Compound, Symmetry, Functional, Remark, Formation energy per atom [eV/atom]
TlCu3SeS, C2/m, r²SCAN+SOC, doubtful: it includes the strain energy of another functional's geometry, -0.24
trigonal Hg4SSeTe2, P3m1, DFT (r2SCAN), -, -0.19
rhombohedral Na4ZnAs2, R-3m, DFT (PBEsol), -, -0.38
rhombohedral Ge4As7N, R3, DFT (PBEsol), -, 0.19
Ca2CdTeO6, R3, r²SCAN-L, -, -2.10
MgCdO2, R3m, DFT-LDA, -, -2.00
orthorhombic In2Al2PAs3, Pmm2, MACE-MPA-0 (machine-learned potential), -, -0.36
rhombohedral Ta2W3, R-3m, PET-OMAD-S (machine-learned potential), -, -0.07
TiZrSSe3, P3m1, DFT (PBEsol), doubtful: it includes the strain energy of another functional's geometry, -1.13
orthorhombic Cu2In2B, Immm, PET-MAD-S 1.6 (machine-learned potential), -, 0.37
Sr2GeO4, P21/m, MACE-MPA-0 (machine-learned potential), -, -2.61
monoclinic Nb8TaW3, C2/m, SevenNet-l3i5 (machine-learned potential), -, -0.04